Computed values

compound, space group, system, theory, remark, result
Hf2Si2O5N2 (amorphous), -, "reaction Hf-N + H2 → Hf-H + H-N of one molecule with one Hf-N bond, single typical site: bond length 2.41 Å, Hf under attack with 5 O and 3 N neighbors, departing N with 2 Si and 2 Hf neighbors and angles to the bond of 90°, 97° and 129°", r2SCAN+rVV10, "a learned potential made the glass; other bonds change too; rough, as the saddle's unstable mode wasn't resolved; the attacked bond doesn't fully break; the product is barely a minimum", transition-state ΔZPE with respect to the free molecule and the bare glass 0.18 eV
the reaction NH3* → NH2* + H* on Ir(211) precovered with 1.6 acac per nm², -, "1.82 nm² cell, acac: acetylacetonate", optB88-vdW//rev-vdW-DF2, the same calculation in rev-vdW-DF2 missed its lab check on clean surfaces' barriers; the layer rearranges into a lower form than its reference; the layer has a lower arrangement that the search missed; counts from the reactant's rearranged layer; the search may have missed a lower arrangement of the layer, E_a from the adsorbed reactant 1.20 eV
subsurface interstitial C under the stepped Rh(211) surface, -, "1.4 C atoms/nm², most stable site up to 2.15 Å deep", RPBE on rescaled rev-vdW-DF2 geometries, the same calculation in rev-vdW-DF2 missed its lab check on pure metals, C absorption energy relative to CH4(g) − 2 H2(g) (negative if exothermic) 1.90 eV; E_rel with respect to C_ads 0.68 eV
RuAl, Pm-3m, rhenium-on-aluminum substitution, PBEsol on r2SCAN geometries, not checked against measurements, "Re impurity formation energy, referenced to bulk Re and bulk Al 1.00 eV"
Zn_Ti substitutional defect in amorphous Ti38B25N37, -, site average, PBEsol on r2SCAN geometries, not checked against measurements; a learned potential made the glass; sites were chosen for an easy hop of the host's atom, "binding energy with an adjacent titanium vacancy, positive when binding is favorable 0.23 eV"
substitutional Cu_Ni at the coincidence boundary between NiAl (110) and two graphene sheets, -, "a single solute atom per 1.04 nm², 9:20 in-plane cell ratio, misoriented by 30°, graphene strained 0.8%/-1.2%", r2SCAN+rVV10, "not checked against measurements; an idealized interface, with no sites tried inside the graphene", "minimum segregation energy over all sites, relative to a substitutional site in bulk NiAl (negative if bound) -0.38 eV"
MoC, P-6m2, tin interstitial defect, optB86b-vdW on r2SCAN geometries, not checked against measurements; it pushes an atom of C off its site, Sn defect formation energy (reference: elemental bulk Sn) 11.30 eV
porous OSG (SiCOH) with CH3/Si = 2/3 (Si27C18O45H54 cell), -, "reaction Si-O + CH3OH → Si-OCH3 + H-O of one molecule with one Si-O bond, scission of one 1.64 Å bond chosen for its low-lying transition state, with 3 O and 1 C around the attacked silicon and 2 Si subtending 128° at the leaving oxygen", PBE0-D3(BJ) on r2SCAN+rVV10 geometries, "barely checked against measurements; the glass is a bond-switching model; probably about 0.2 eV too low, to judge by coupled cluster on molecules", relative TS energy ΔE_TS (w.r.t. the gas-phase reactant and guest-free glass) 0.94 eV; energy barrier relative to the most stable pre-reaction complex at the bond 1.38 eV
Au at the Σ5 (210)[001] symmetric tilt grain boundary in bcc Mo, -, one solute atom per 0.89 nm², RPBE, only its sign in r2SCAN was checked against measurements, "Rice-Wang change in work of separation per solute atom, solute at its most stable site on either fracture surface (negative if embrittling) -1.36 eV"
amorphous Ga-Zn oxide (Ga:Zn = 1:1), -, "O atom (bonded to 1 Ga and 2 Zn; 3.13 Å from the defect) at interstitial H (charge +1; as a hydroxyl; nearest metals Zn at 2.3 Å, Zn at 2.4 Å, Zn at 2.4 Å, Zn at 2.6 Å and Ga at 3.6 Å)", DFT-r2SCAN, such values missed their lab check; a learned potential made the glass, C_Q(¹⁷O) 4.99 MHz; η_Q 0.84
otherwise H-covered Si0.75Ge0.25(001)-2×1, -, "reaction Ge2H6(g) → GeH3* + GeH3* (dissociative adsorption) at the two atoms of one dimer (bare Si and bare Si), 2.41 nm² cell", r2SCAN+rVV10, one random arrangement of the alloy, zero-point energy correction to the adsorption energy before reaction 0.01 eV
bilayer of H-MoSTe (Te-Mo-S from the bottom) on H-MoSTe (S-Mo-Te from the bottom) sliding from AbA BcB to AbA CaC stacking, -, "sites labeled bottom to top, uppercase for anions and lowercase for cations", r2SCAN+rVV10, this method missed its lab check, width of a shear domain wall in the Frenkel–Kontorova model 4.51 nm
monoclinic ZrO2, P2_1/c, "nitrogen-calcium pair (N_O–Ca_Zr), charge +3, at a 3-fold site of O, C1 symmetry, local vibrational mode: the 2nd highest of 3, mainly a stretch of O-N", PBEsol at r2SCAN's lattice, "its lab check passed, but had no case like this; the structure may be metastable in r2SCAN", mode frequency (harmonic) 1162 cm⁻¹
amorphous indium gallium zinc oxide with an atomic ratio of In:Ga:Zn = 4:1:1, -, "O atom (bonded to 2 In and 1 Ga; 3.40 Å from the defect) at an O vacancy (charge +2; the missing O was bonded to 3 In; nearest metals In at 2.3 Å, In at 2.4 Å, In at 2.8 Å, In at 3.6 Å and In at 3.6 Å)", HSE06 on r2SCAN geometries, such values missed their lab check; a learned potential made the glass; includes a lasting rearrangement of the glass, C_Q(¹⁷O) 4.40 MHz
a-GaZnO (Ga:Zn = 2:1), -, "O atom (neighbours Ga at 1.84 Å (which has 4 O), Ga at 1.87 Å (5 O), Zn at 2.08 Å (4 O), Zn at 2.17 Å (5 O); 2.47 Å from the defect) at an O vacancy (charge +2; the missing O was bonded to 3 Ga; nearest metals Ga at 2.4 Å, Ga at 2.5 Å, Ga at 2.6 Å, Ga at 2.8 Å and Zn at 3.0 Å), 1 eV broadening applied, energy calibrant: measured ZnO peak", r2SCAN with half a core hole, such values missed their lab check; a learned potential made the glass; includes a lasting rearrangement of the glass, O K-edge onset energy (σ = 0.25 Mb) 533.18 eV; normalized first moment of the O K-edge XAS spectrum over 528–548 eV 539.36 eV; O K-edge XAS peak position (1st of 2 peaks) 535.4 eV; O K-edge absorption peak energy (2nd of 2 peaks) 537.4 eV
Hf on Ta's site in amorphous Ta50C25N25, -, mean over sites, RPBE on r2SCAN geometries, not checked against measurements; a learned potential made the glass, "formation energy of the substitutional atom, bulk Hf and Ta references -0.50 eV"